{"formula": "SnSr6O8", "sg": "Fm-3m", "xc": "Boltzmann equation in r2SCAN", "share of the lattice thermal conductivity that is tunnelling between modes at 300 K by the Boltzmann equation in r2SCAN [%]": 6.29, "ratio of the best direction's lattice thermal conductivity to the worst's at 300 K by the Boltzmann equation in r2SCAN": 1.00, "lattice thermal conductivity in its worst direction at 300 K by the Boltzmann equation in r2SCAN [W/(m K)]": 5.39, "mean width of the phonons, as a share of their frequency, at 300 K by the Boltzmann equation in r2SCAN [%]": 2.59, "mean lattice thermal conductivity in r2SCAN at 300 K [W/(m K)]": 5.4}
{"formula": "PdTeIBr", "sg": "P-1", "xc": "Boltzmann equation in r2SCAN+rVV10", "share of the lattice thermal conductivity that is tunnelling between modes at 300 K by the Boltzmann equation in r2SCAN [%]": 6.00, "ratio of the best direction's lattice thermal conductivity to the worst's at 300 K by the Boltzmann equation in r2SCAN": 3.49, "lattice thermal conductivity in r2SCAN with dispersion forces at 300 K in the worst direction [W/(m K)]": 0.62, "mean width of the phonons, as a share of their frequency, in r2SCAN with dispersion forces at 300 K [%]": 2.1, "mean lattice thermal conductivity at 300 K by the Boltzmann equation in r2SCAN [W/(m K)]": 1.43}
{"formula": "Sn2CuAs3", "sg": "Cc", "xc": "Boltzmann equation in r2SCAN+rVV10", "share of the lattice thermal conductivity that is tunnelling between modes at 300 K by the Boltzmann equation in r2SCAN [%]": 1.35, "mean width of the phonons, as a share of their frequency, at 300 K by the Boltzmann equation in r2SCAN [%]": 1.16}
{"formula": "YFeSbO6", "sg": "C2", "xc": "Boltzmann equation in r2SCAN", "share of the lattice thermal conductivity that is tunnelling between modes at 300 K by the Boltzmann equation in r2SCAN [%]": 3.04, "mean width of the phonons, as a share of their frequency, at 300 K by the Boltzmann equation in r2SCAN [%]": 1.58}